Simulation summary

Sc₄InGa (P6̄m2, no. 187), (112̄0)-oriented surface, film 5.0 angstroms in thickness / GGA-PBE / D(E) averaged from about 0.2 eV below to about 0.2 eV above E_F 1.860 states/eV per atom
PtNiSi₂ (Pmn2₁, no. 31) / GGA-PBE / D(E) averaged from about 0.2 eV below to about 0.2 eV above E_F 0.271 states/eV per atom
TaTe₂ (P6₃/mmc, no. 194), nanosheet, 1 ML / GGA-PBE / D(E) averaged from about 0.2 eV below to about 0.2 eV above E_F 1.011 states/eV per atom
Zr₂OsCu (P4/mmm, no. 123) / WC / D(E) averaged from about 0.2 eV below to about 0.2 eV above E_F 0.805 states/eV per atom / average electron speed at the Fermi level 3.254 10⁵ m/s
In₂Bi (P6₃/mmc, no. 194), (112̄0)-oriented surface, film 10.8 angstroms in thickness / GGA-PBE / D(E) averaged from about 0.2 eV below to about 0.2 eV above E_F 0.472 states/eV per atom
Ta, (110)-oriented film, thickness of about 9 Å, with substitution of the outermost Ta by Nb / GGA-PBE / D(E) averaged from about 0.2 eV below to about 0.2 eV above E_F 1.208 states/eV per atom
Ti₂Mo₂CN (I4̄m2, no. 119), (100)-oriented surface, film 6.3 angstroms in thickness / GGA-PBEsol / D(E) averaged from about 0.2 eV below to about 0.2 eV above E_F 0.804 states/eV per atom
PdAuSn₈ (C222, no. 21), (100)-oriented surface, film 13.2 angstroms in thickness / GGA-PBEsol (remark: doubtful) / D(E) averaged from about 0.2 eV below to about 0.2 eV above E_F 0.544 states/eV per atom
InGaSe2 (P4/mmm), (110) surface, 11.3 Å film / PBEsol+D3(BJ) / D(E) averaged from about 0.2 eV below to about 0.2 eV above E_F 0.400 states/eV per atom
RuNi2Cu2 (C2/m) / GGA-PBEsol / D(E) averaged from about 0.2 eV below to about 0.2 eV above E_F 1.140 states/eV per atom / spin polarization near E_F -19.71 % / maximum spin magnetic moment on a single atom 0.925 Bohr magnetons
Pd₃Zn (P6₃/mmc, no. 194), (0001)-oriented surface, film 6.8 angstroms in thickness / GGA-PBE / D(E) averaged from about 0.2 eV below to about 0.2 eV above E_F 1.124 states/eV per atom
LaPt₂GeSi (P4/nmm, no. 129), (100)-oriented surface, film 6.5 angstroms in thickness / GGA-PBE / D(E) averaged from about 0.2 eV below to about 0.2 eV above E_F 0.636 states/eV per atom
Fe₅Ni₂ (C2/m, no. 12), (100)-oriented surface, film 4.1 angstroms in thickness / GGA-PBE / D(E) averaged from about 0.2 eV below to about 0.2 eV above E_F 1.097 states/eV per atom / spin polarization near E_F -66.29 % / maximum spin magnetic moment on a single atom 2.793 Bohr magnetons
CsCl-type MgSc, (110)-oriented surface, film 10.1 angstroms in thickness / GGA-PBEsol / D(E) averaged from about 0.2 eV below to about 0.2 eV above E_F 1.470 states/eV per atom
NaLiGaH₂, (110)-oriented film, film thickness ~8 Å, plane indexed on the ordered lattice, Ag replacing the outermost Na atoms / GGA-PBE / D(E) averaged from about 0.2 eV below to about 0.2 eV above E_F 0.081 states/eV per atom
WTiO4 (I-4m2) / GGA-PBEsol / D(E) averaged from about 0.2 eV below to about 0.2 eV above E_F 0.331 states/eV per atom
HfTiSi₄ (Amm2, no. 38), (010)-oriented surface, film 5.4 angstroms in thickness / GGA-PBE / D(E) averaged from about 0.2 eV below to about 0.2 eV above E_F 0.817 states/eV per atom
Cu (Fm3̄m, no. 225), (110)-oriented surface, film 6.2 angstroms in thickness / LDA / D(E) averaged from about 0.2 eV below to about 0.2 eV above E_F 0.270 states/eV per atom
Pt₂Ni₃Cu (P2/m, no. 10), (001)-oriented surface, film 6.2 angstroms in thickness / GGA-PBEsol / D(E) averaged from about 0.2 eV below to about 0.2 eV above E_F 2.268 states/eV per atom
Si3C2Ge (I-4m2), (100) surface, 4.9 Å film / LDA / D(E) averaged from about 0.2 eV below to about 0.2 eV above E_F 0.300 states/eV per atom
Mn₃Ir (P6₃/mmc, no. 194), (0001)-oriented surface, film 6.1 angstroms in thickness / GGA-PBE (remark: doubtful) / D(E) averaged from about 0.2 eV below to about 0.2 eV above E_F 1.734 states/eV per atom
Hf₄TiN₅ (I4/mmm, no. 139), (110)-oriented surface, film 8.9 angstroms in thickness / RPBE / D(E) averaged from about 0.2 eV below to about 0.2 eV above E_F 0.411 states/eV per atom
alpha-SnO / PBE+D3(BJ) / D(E) averaged from about 0.2 eV below to about 0.2 eV above E_F 0.034 states/eV per atom
Nb₃CN₂ (Amm2, no. 38) / GGA-PBEsol / D(E) averaged from about 0.2 eV below to about 0.2 eV above E_F 0.260 states/eV per atom
InGa₂Sb₂As (P3m1, no. 156) / GGA-PBEsol / D(E) averaged from about 0.2 eV below to about 0.2 eV above E_F 0.084 states/eV per atom
LaNi2As2 (P4/nmm) / GGA-PBEsol / D(E) averaged from about 0.2 eV below to about 0.2 eV above E_F 0.414 states/eV per atom
InGaNSb (R3m), (11-20) surface, 9.7 Å film / PW91 / D(E) averaged from about 0.2 eV below to about 0.2 eV above E_F 0.127 states/eV per atom
R8 Ge, (112̄0)-oriented surface, H-terminated 17.5 Å slab / LDA (remark: doubtful) / D(E) averaged from about 0.2 eV below to about 0.2 eV above E_F 0.044 states/eV per atom
NiCuZn₂ (Pmmm, no. 47) / GGA-PBEsol / D(E) averaged from about 0.2 eV below to about 0.2 eV above E_F 0.398 states/eV per atom / average electron speed at the Fermi level 6.674 10⁵ m/s / G_Hill 52.31 GPa / VRH Young's modulus 140.9 GPa / Poisson's ratio (Hill) 0.347 / longitudinal wave velocity of the polycrystalline aggregate 5.024 km s⁻¹
CuInAl, (110)-oriented film, thickness of about 9 Å, with substitution of the outermost In by Ga / PW91 (remark: doubtful) / D(E) averaged from about 0.2 eV below to about 0.2 eV above E_F 0.499 states/eV per atom
Rh3Te4 (C2/m), (001) surface, 17.8 Å film / AM05 / D(E) averaged from about 0.2 eV below to about 0.2 eV above E_F 0.654 states/eV per atom
YSi2 (P6/mmm) / WC / D(E) averaged from about 0.2 eV below to about 0.2 eV above E_F 0.614 states/eV per atom